Formula	Space group	System	Theory	Remark	Result
amorphous HfO2 with 6.7 OH per nm²	-	reaction [CH3S]* + HfCp(NMe2)3 → NMe2* + [CH3S]Hf(C5H5)(NMe2)2 (HfCp(NMe2)3 = (cyclopentadienyl)tris(dimethylamido)hafnium) at a full inhibitor layer of methanethiol (bound by MeSH + OH* → CH3S* + H2O; 3.3 per nm²), 1.19 nm² cell, gas at 10 Pa	transition-state theory on optB88-vdW//r2SCAN+rVV10	not checked against measurements; from a constrained structure, not a true saddle; one patch of a glass that a learned potential made; the true top may be higher; with estimated vibrations	Ea(from adsorbed state, 250 °C) in the Arrhenius rate law 0.68 eV; decadic logarithm of the rate coefficient in s⁻¹ for reaction out of the adsorbed state at 250 °C 1.5; lg(k_rev/s⁻¹), T = 250 °C 7.5; log10 of the reactive sticking coefficient at 250 °C -6.6
adsorbed HfCl4 on the distorted bare c-TaN(100) surface	-	molecularly adsorbed at 0.65 per nm²	vdW-DF2	the same calculation in r2SCAN+rVV10 missed its lab check; the clean slab has a lower form in this method; the thin slab distorts; the surface is metastable, as it has a lower form	binding energy to the surface (negative if bound) -2.77 eV
beta-gallium sesquioxide	No. 12	substitutional Li impurity at the Ga site (Li_Ga), at the Ga site with 6 O neighbors (average distance 2.00 Å), spin moment 1 μB in the -1 charge state and 0 μB in the -2 charge state, with the -1 charge state in a metastable structure	HSE06	such values missed their lab check	structural relaxation energy of the q = -1 state from the atomic positions of the q = -2 state 0.82 eV; dimensionless Huang–Rhys coupling constant S for the defect relaxing in charge state -1 from its charge -2 geometry 18; 1D effective phonon energy ħΩ, charge -1, -1/-2 CCD 37 meV; structural relaxation energy of the q = -2 state from the atomic positions of the q = -1 state 1.25 eV; dimensionless Huang–Rhys coupling constant S for the defect relaxing in charge state -2 from its charge -1 geometry 26; 1D effective phonon energy ħΩ, charge -2, -1/-2 CCD 43 meV
amorphous form of InGaZnO4	-	Ga atom (bonded to 4 O; 3.74 Å from the defect) at an O vacancy (charge 0; the missing O was bonded to 2 In, 1 Ga and 1 Zn; nearest metals Ga at 1.4 Å, In at 2.0 Å, Zn at 2.5 Å, In at 2.7 Å and Zn at 3.2 Å)	LAK on r2SCAN geometries	such values missed their lab check; a learned potential made the glass	C_Q(⁷¹Ga) 20.6 MHz
Ag(111) with 3.5×10¹⁴ cm⁻² F adsorbed on the terrace	-	etch step *AgF + *F → AgF2(g) (the Ag is an adatom, and takes F from the terrace), surface unit cell of 1.15 nm²	r2SCAN+rVV10	-	silver-fluorine distance in the transition-state geometry, for the bond that forms 2.45 Å; Ag–F separation at the saddle point (shortest of 3 bonds broken in the reaction) 2.37 Å; length of the longest of 3 scissile Ag-F bonds in the transition-state geometry 2.44 Å; lower bound on the imaginary frequency of the first-order saddle point 30 1/cm
gaseous SnO	-	name: tin monoxide	ωB97X-D3(BJ)	-	energy of zero-point vibrations 0.056 eV; harmonic wavenumber (ωe) 902 1/cm
gaseous [PbEt2]2	-	-	PBE0-D3(BJ)	-	molecular dipole moment 0.19 D; energy of the highest-lying occupied molecular orbital -5.62 eV; calculated E_gap (HOMO-LUMO) 4.94 eV; zero-point vibrational energy (ZPVE) 673.7 kJ/mol; S°(298 K) 597 J/(mol K); strongest IR band position (harmonic) 3015 1/cm
Al-doped m-HfO2 (P21/c), 12.5 cat% Al, with 3.12% compensating O vacancies	-	polar-phase (001) in-plane lattice, ε∥ = 0%, this phase in its lowest-energy epitaxial orientation, single quasirandom Hf28Al4O62 supercell	PBEsol	not checked against measurements	average low-frequency dielectric constant at constant strain 18.3; static ε^S33 in the film frame, long axis along the normal and twofold axis in the plane 15.1; one third of the trace of the optical dielectric tensor 4.80; minimum principal value of the static relative permittivity tensor at fixed strain 15.0; second-largest principal static permittivity at constant strain 19.0; largest principal static dielectric constant at fixed strain 20.9
otherwise H-covered 3C-SiC(001)-2×1	-	band of the bend of CH bonded to C and Si (the lower in wavenumber of 2 such; one mode per cell) at the reacting site after the step C2H2(g) → C2H2* (at the two atoms of one dimer (bare Si and bare Si)), 1.5 nm² cell	PBEsol	not checked against measurements; the product may have lower forms; rough, from few k-points	absolute IR intensity A per cell (E ∥ surface, both directions summed) 760 km/mol
interstitial hydrogen near the interface between amorphous HfO2 and the underlying amorphous In3GaZn2O8	-	6.2 Å inside a-HfO2 from interface 2, coordinated by 1 O (q = +1) or 3 Hf (q = -1)	r²SCAN	one site in one model; one charge is only metastable; the same calculation in HSE06 missed its lab check	+1/-1 CTL referenced to the VBM of amorphous In3GaZn2O8 2.97 eV
gas-phase reaction Rh(MeCp)(chd) → Rh(chd) + MeCp	-	chd: 1,3-cyclohexadiene	PBE0-D3(BJ)	not checked against measurements; a structure keeps a stray imaginary mode	bond dissociation enthalpy at 298 K 432.2 kJ/mol; ΔS of reaction at T = 298 K and p = 1 bar 222 J/(mol K)
gas-phase reaction SiCl3(NHtBu) → SiCl3 + NHtBu	-	-	PBE0-D3(BJ)	-	reactant Si-N distance to the leaving group 1.680 Å; summed Wiberg-Mayer bond order to the departing ligand 0.92; compliance-based force constant of the bond that breaks 483 N/m; net Bader charge on the leaving group in the reactant -0.73 e; vertical electronic dissociation energy (unrelaxed fragments) 438 kJ/mol
tetragonal (P42/nmc) ZrO2 with Sc on 3.12% of the cation sites and V on 3.12% of the cation sites	-	stress-free, one quasi-random Zr30ScVO64 cell	r2SCAN+rVV10	-	mean Born effective charge on Sc atoms 4.11 e; mean Born effective charge on Zr atoms 5.47 e; mean Born effective charge on V atoms 4.85 e; mean Born effective charge on O atoms -2.70 e
In-Ga-Zn oxide (amorphous, 1:4:1 metal atomic ratio)	-	Ga atom (bonded to 4 O; 2.43 Å from the defect) at interstitial H (charge -1; as a hydroxyl; nearest metals Ga at 2.4 Å, Zn at 2.6 Å, In at 2.8 Å, In at 2.9 Å and Ga at 3.2 Å)	HSE06 on r2SCAN geometries	such values missed their lab check; a learned potential made the glass; metals trap two of the electrons, and in HSE06 such forms are almost never as stable as charge +1	C_Q(⁷¹Ga) 11.7 MHz
dissociation of adsorbed MoH into adsorbed Mo and H on Si-terminated hexagonal MoSi2(10-11)	-	-	harmonic transition-state theory on r2SCAN+rVV10//rev-vdW-DF2	the same calculation in rev-vdW-DF2 missed its lab check on barriers; the barrier may be too low, as DFT didn't follow the whole path	log10 of the forward rate coefficient in s⁻¹ at 200 °C 9.0; log10 of the forward rate coefficient in s⁻¹ at 300 °C 9.7; log10 of the forward rate coefficient in s⁻¹ at 400 °C 10.2; log10 of the reverse rate coefficient in s⁻¹ per surface site at 300 °C, for unit coverages of the reacting species 9.1
La on Zr's site in a stack of orthorhombic Hf0.5Zr0.5O2 between W(001) electrodes with 6.0 more O per nm²	-	at interface 1, 2.7 Å from the electrode's outer plane, bonded to 7 O, 7.5×10¹³ per cm²	HSE06	one site in one model	electrons donated by the defect to the electrode (Bader) -0.62; Bader charge of the La atom 2.13 e
orthorhombic germanium(II) selenide	-	interstitial N atom (N_i)	DD-RSH-CAM	a lower state may be missing; this method missed its lab check	(+1/-1) thermodynamic transition level above the valence band edge 0.20 eV; (+1/-1) thermodynamic transition level below the conduction band edge 1.09 eV
Zn-doped puckered GeS monolayer, Zn on the Ge sublattice, free-standing	-	-	r2SCAN+rVV10	such values missed their lab check	(0/-1) thermodynamic transition level above the valence band edge 2.28 eV; (0/-1) thermodynamic transition level below the conduction band edge -0.30 eV; (0/-1) charge transition level relative to the vacuum level -3.05 eV
wurtzite Al0.75Sc0.25N:Si with 6.25% cation-site substitution and 2.08% of cation sites vacant for charge compensation	-	(0001)-oriented film at +2% biaxial strain, single Al32Sc12Si3N48 special quasirandom structure	LDA	not checked against measurements	a lattice parameter 3.258 Å; cell parameter c 4.816 Å
surface reaction cyclo[CH2CH2CH2CH2CH2](ads) → cyclo[CH2CH2CH2CH2CH](ads) + H(ads) on IrSi(011) (Si termination, b < a < c setting)	-	-	harmonic transition-state theory on optB88-vdW//rev-vdW-DF2	the same calculation in rev-vdW-DF2 missed its lab check on barriers	log10 of the forward rate coefficient in s⁻¹ at 200 °C 1.5; log10 of the forward rate coefficient in s⁻¹ at 300 °C 3.4; log10 of the forward rate coefficient in s⁻¹ at 400 °C 4.6; log10 of the reverse rate coefficient in s⁻¹ per surface site at 300 °C, for unit coverages of the reacting species 0.7; common logarithm of the reaction probability per molecule striking the surface from the gas at 300 °C -7.7
interstitial H in amorphous Ga-Zn oxide (Ga:Zn = 5:1)	-	mean over sites	HSE06	a learned potential made the glass; probably too shallow; leaves out levels buried in the valence band, so may be too shallow	filled H KS level vs. CBM, -1 charge state -2.79 eV
perovskite-phase SrTiO3 with Hf occupying 6 of the Ti sites in 8 formula units	-	one SQS realization, zero-stress geometry, s.g. P21, a ≤ b ≤ c in pseudocubic notation	PBEsol	not checked against measurements; the cell is polar, so this may be a frozen ferroelectric's response; omits the quantum motion that keeps real SrTiO3 non-polar; includes local shifts around the defects	polarization estimated from nominal ionic charges 6.1 μC/cm2
In-Ga-Zn oxide (amorphous, 5:1:6 metal atomic ratio)	-	Ga atom (neighbours O at 1.83, 1.86 and 1.89 Å; H at 1.61 Å; nearest metal In at 3.02 Å; 1.61 Å from the defect) at an O vacancy holding two H (charge 0; as two H on metals; the missing O was bonded to 1 In, 1 Ga and 1 Zn; nearest metals Zn at 1.9 Å, Ga at 1.9 Å, In at 2.3 Å, Zn at 3.4 Å and Zn at 3.5 Å)	LAK on r2SCAN geometries	such values missed their lab check; a learned potential made the glass	C_Q(⁷¹Ga) -14.9 MHz; asymmetry parameter of the nuclear quadrupole interaction 0.63
germanium	-	N-C pair (N_Ge–C_Ge), defect charge -3, lattice constants taken from experiment	r²SCAN	-	Bader atomic charge at a single Ge site (distance to defect centre: 3.9 Å) -0.02 e; mean QTAIM charge q(Ge) of 3 atoms 4.1 Å from the centre of the defect -0.03 e; Bader atomic charge at a single Ge site (distance to defect centre: 4.2 Å) -0.03 e; mean QTAIM charge q(Ge) of 3 atoms 4.4 Å from the centre of the defect -0.02 e; mean QTAIM charge q(Ge) of 3 atoms 4.5 Å from the centre of the defect -0.02 e; Bader atomic charge at a single Ge site (distance to defect centre: 5.4 Å) -0.04 e
elemental silicon	-	Si-Ge pair (Si_i–Ge_Si), charge +1, spin 1/2, about Cs symmetry, nucleus: Ge with 4 Si at 2.39 to 2.43 Å, part of the defect, 3.09 Å from the atom with the most spin	PBEsol on HSE06 geometries	this charge is never the stable one	Voronoi spin population of the atom 0.017 electrons
tetragonal Nb-Au compound Nb3Au2	No. 139	r2SCAN-relaxed structure	PBEsol + Boltzmann transport with a constant mean free path	the same calculation in r2SCAN missed its lab check	ordinary RH at 295 K (H ∥ a, low-field limit, negative if electron-like) 1.32 ×10⁻¹⁰ m³/C; ordinary Hall coefficient R0 in the low-field limit (T = 295 K, H ∥ c, negative for electrons) 1.41 ×10⁻¹⁰ m³/C; direction-averaged ordinary low-field Hall coefficient RH at 295 K (negative for electrons) 1.35 ×10⁻¹⁰ m³/C
the reaction CHCHC* → CHC* + CH* on Rh(111)	-	-	r2SCAN+rVV10//rev-vdW-DF2	the same calculation in rev-vdW-DF2 missed its lab check; the slab's lower magnetic state isn't used	Ea from the adsorbed reactant 1.19 eV
one Ru atom on free-standing monolayer 1T-PtSe2 with two Se vacancies, one in each face and as close as they can be	-	at the transition state for passing through	r2SCAN+rVV10	-	out-of-plane distance from the center plane of the sheet 0.83 Å; q_Bader(Ru) 0.44 e; Ru magnetic moment (Hirshfeld) 1.86 μ_B; total spin moment of the cell 2 μ_B; shortest Ru–Pt interatomic distance 2.42 Å; shortest Ru–Se interatomic distance 2.61 Å
bare Ru(0001)	-	dicarbonyl(cyclopentadienyl)cobalt adsorbed on a full inhibitor layer of bis(dimethylamino)dimethylsilane (bound by SiMe2(NMe2)2 → SiC6H17N2* + ½ H2; 1.9 per nm²), 1.57 nm² cell, gas at 10 Pa	transition-state theory on r2SCAN+rVV10	not checked against measurements; it binds more strongly between the inhibitors; with estimated vibrations	log10 of the equilibrium fractional coverage by the intact molecule at 250 °C, ignoring reactions -8.9
added Cu atom in a-ZrO2	-	+2 charge state, Fermi level at the middle of the gap, averaged over supercells using the most stable site in each	r2SCAN+rVV10 on r2SCAN geometries	not checked against measurements; a learned potential made the glass	formation energy with μ_Cu = E(bulk Cu) 0.48 eV; E_sol (ref. free Cu atom) -3.65 eV
a-Ta2O5 (4.7 OH/nm²)	-	tricarbonyl(trimethylenemethane)ruthenium adsorbed on a full inhibitor layer of aniline (bound by aniline + OH* → C6H6N* + H2O; 3.9 per nm²), 1.27 nm² surface unit cell	optB88-vdW//r2SCAN+rVV10	not checked against measurements; one patch of a glass that a learned potential made; the slab has a lower form	molecular adsorption energy (negative if bound) -0.74 eV
amorphous SiOCN with 11 at.% H (Si40O40N18C10H14 model)	-	reaction Si-N + HF → Si-F + H-N of one molecule with one Si-N bond, for one 1.75 Å bond chosen to give a low-energy product, with 2 O plus 2 N around the Si under attack and 3 Si around the leaving N, at 125° and 126° to the bond	r2SCAN+rVV10	this method missed its lab check on reaction energies; the glass is a bond-switching model	ΔrE relative to the infinitely separated molecule and glass, negative if exoergic -1.75 eV